{"compound": "Mo2IrB2", "space_group": "Pnnm", "system": "r2SCAN structure, axes c < a < b", "method": "r2SCAN + SOC + Boltzmann transport with a constant relaxation time", "remark": "the same calculation in r2SCAN missed its lab check on Hall coefficients for a constant mean free path; the mean Hall coefficient's sign depends on the scattering that is assumed", "weak-field ordinary Hall coefficient at 295 K with the magnetic field along the a axis [×10⁻¹⁰ m³/C]": -3.92, "normal Hall coefficient at 295 K (low field along b, negative for n-type conduction) [×10⁻¹⁰ m³/C]": -10.5, "low-field ordinary Hall coefficient RH at 295 K for B ∥ c [×10⁻¹⁰ m³/C]": 1.34, "ordinary Hall effect (OHE) coefficient averaged over orientations at 295 K (weak field, negative for electrons) [×10⁻¹⁰ m³/C]": -4.36}
{"compound": "a-SiO2 slab with 4.1 surface OH per nm²", "system": "reaction [C4H7O2]* + HfCl4 → Cl* + [C4H7O2]HfCl3 at a full inhibitor layer of butanoic acid (bound by nPrCOOH + OH* → C4H7O2* + H2O; 3.4 per nm²), less one molecule per cell,, 1.45 nm² supercell, gas pressure 10 Pa", "method": "transition-state theory on HSE06-D3(BJ)//r2SCAN+rVV10", "remark": "not checked against measurements; a higher saddle may lie on the way; an unconfirmed saddle; one patch of a glass that a learned potential made; the separated products may be too high; the slab has a lower form; with estimated vibrations", "log10 of the site-normalized net reaction rate in s⁻¹ at 150 °C, with competing channels neglected": -9.6, "log10 of the site-normalized net reaction rate in s⁻¹ at 250 °C, with competing channels neglected": -5.3, "log10 of the site-normalized net reaction rate in s⁻¹ at 350 °C, with competing channels neglected": -2.4}
{"compound": "gas-phase reaction between BCl3 and CH3 yielding BCl2 and CH3Cl by abstraction", "method": "transition-state theory with Eckart tunneling on PBE0-D3(BJ)//ωB97X-D3(BJ)", "log10 of the bimolecular rate constant in cm³/(molecule·s) at 100 °C (high-pressure limit)": -30.1, "log10 of the bimolecular rate constant in cm³/(molecule·s) at 200 °C (high-pressure limit)": -26.4, "log10 of the bimolecular rate constant in cm³/(molecule·s) at 300 °C (high-pressure limit)": -23.9, "log10 of the bimolecular rate constant in cm³/(molecule·s) at 400 °C (high-pressure limit)": -22.2}
{"compound": "cluster of 2 Pt atoms on a WSe2 monolayer", "system": "most stable isomer lying flat on the surface", "method": "r2SCAN+rVV10", "remark": "the flat form isn't level", "min. d(Pt–Pt), intracluster [Å]": 2.64, "shortest adsorbate–Se(surface) distance [Å]": 2.29, "net atomic charge summed over the cluster, Bader method [e]": -0.35, "Hirshfeld net spin population N↑ − N↓ of the cluster [μB]": 0.0, "cluster–support adhesion energy, E_adh (gas-phase cluster fixed in the adsorbed geometry as reference, positive for binding) [eV]": 2.89}
{"compound": "D011 NiAl3", "method": "TASK", "remark": "not checked against measurements", "combined area of the spin-up and spin-down Fermi surfaces [Å⁻²]": 19.3, "average carrier speed at the Fermi level [×10⁵ m/s]": 7.89, "density of states at the Fermi level [states/(eV atom)]": 0.249}
{"compound": "gas-phase dissociation SbH2(NHMe)⁻ → SbH(NHMe) + H⁻", "method": "ωB97M-V//ωB97X-D3(BJ)", "remark": "not checked against measurements; the ion is at best metastable", "dissociation energy at 0 K [eV]": 1.57}
{"compound": "gas-phase reaction CH3CH2SH + cyclo[OSiH2OSiH2] → CH3CH2SSiH2OSiH2OH", "system": "second reactant: a molecular model of a siloxane ring of two Si; surface modeled: silica", "method": "r2SCAN-D4//ωB97X-D3(BJ)", "remark": "not checked against measurements", "ΔHr(T = 298 K) [kJ mol⁻¹]": -87.5}
{"compound": "bare TiN(100) vs. amorphous SiO2 (4.1 OH nm⁻²)", "system": "initial uptake of RuO4 after the inhibitor N,N-dimethylaniline (100 Pa; a layer with a one-molecule gap in each cell wherever it stays), precursor supplied at 10 Pa", "method": "transition-state theory on r2SCAN+rVV10 (no better than guessing on published processes)", "remark": "this method missed its lab check on sticking probabilities; first steps on ideal surfaces, not a film's selectivity; one patch of a glass that a learned potential made; the limits are for a further step that takes 1 s or no time; the slab has a lower form; this approach missed its lab check on selectivity", "lower-bound log₁₀ uptake-rate ratio, TiN(100)/SiO2, at 150 °C": 11.3, "lower-bound log₁₀ uptake-rate ratio, TiN(100)/SiO2, at 250 °C": 10.0, "lower-bound log₁₀ uptake-rate ratio, TiN(100)/SiO2, at 350 °C": 9.1, "upper bound on log10(r_TiN(100)/r_SiO2) at 150 °C": 23.4, "upper bound on log10(r_TiN(100)/r_SiO2) at 250 °C": 22.0, "upper bound on log10(r_TiN(100)/r_SiO2) at 350 °C": 21.1}
{"compound": "Sb_Si in NiSi2(111) (Si termination, depth 4.6 Å)", "method": "rev-vdW-DF2", "remark": "this method missed its lab check on pure metals", "substitution energy E_sub with SbH3 gas minus 3/2 H2 as the Sb reservoir and solid Si as the Si reservoir [eV]": 0.29}
{"compound": "CH3C(C)OH adsorbed on Ru(0001)", "method": "rev-vdW-DF2", "net QTAIM charge on the adsorbate [e]": -0.34, "ΔWF on adsorption, 1.02 nm² per adsorbate [eV]": -0.43, "upper end of the adsorbate's harmonic vibrational spectrum [cm^-1]": 3293}
{"compound": "SH⁻ + La DEA channel of gaseous La(SH)", "method": "ωB97M-V//ωB97X-D3(BJ)", "remark": "not checked against measurements; spin-contaminated; an atom's spin-orbit lowering may be too small", "thermochemical threshold at 0 K [eV]": 1.53}
{"compound": "Th replacing Ir at the Σ5 [001](210) symmetrical tilt boundary of fcc Ir", "system": "0.17 nm² of GB area per Th atom, stretched perpendicular to the GB plane at 0 K, in-plane lattice parameters fixed, bicrystal of 30 sites, 3.9 Å minimum width, GBs 13 Å apart, strain measured from the undoped bicrystal length, tension taken as positive", "method": "PBEsol", "normal traction at 0% strain [GPa]": -29.6, "normal traction at 3% strain [GPa]": -11.8, "normal traction at 6% strain [GPa]": 2.2, "normal traction at 9% strain [GPa]": 12.7, "normal traction at 12% strain [GPa]": 19.9, "normal traction at 15% strain [GPa]": 24.1}
{"compound": "the gas-phase ion-pair formation e⁻ + W(OMe)2 → W(OMe)⁺ + OCH3⁻ + e⁻", "method": "B2GP-PLYP-D3(BJ)//ωB97X-D3(BJ)", "remark": "not checked against measurements; a ground state's spin is unsure", "thermochemical threshold at 0 K [eV]": 10.87}
{"compound": "gaseous InO2", "system": "name: indium dioxide", "method": "r2SCAN-D4//ωB97X-D3(BJ)", "remark": "not checked against measurements", "ionisation energy (vertical) [eV]": 9.86, "VEA [eV]": 3.21, "EA (adiabatic) [eV]": 3.34, "vertical detachment energy (VDE) of the anion [eV]": 3.27}
{"compound": "vacuum-separated ZrO2 (100) slab containing 6 cation planes and constructed from the antipolar orthorhombic structure (space group Pbca)", "system": "indexing cell 10.1 Å × 5.3 Å × 5.1 Å, O-to-NH substitution density of 1 per 27 Å² per side", "method": "r2SCAN on r2SCAN+rVV10 geometries", "remark": "not checked against measurements; sensitive to the arrangement of H", "absolute electrostatic potential energy difference between the vacuum regions on either side of the slab [eV]": 0.00}
{"compound": "MoO2Br2* on the Mo/N-terminated β-Mo2N(001) surface", "method": "rev-vdW-DF2", "remark": "this method missed its lab check", "energy of adsorption (negative = exothermic) [eV]": -5.51, "formation energy w.r.t. Mo(s) + HBr(g) + H2O(g) + H2(g) [eV]": -6.14}